Computed values

According to r2SCAN+rVV10, the reaction SiHCl3(g) → SiCl3* + H* (dissociative adsorption) at the two atoms of one dimer (bare Si and bare Si) on otherwise Cl-covered Si(001)-2×1 (2.36 nm² cell) has a Si-Si distance at the transition state (a bond that the reaction forms) of 2.97 Å, a TS bond length of the new H-Si bond of 1.62 Å and a TS bond length of the scissile Si-H bond of 1.67 Å.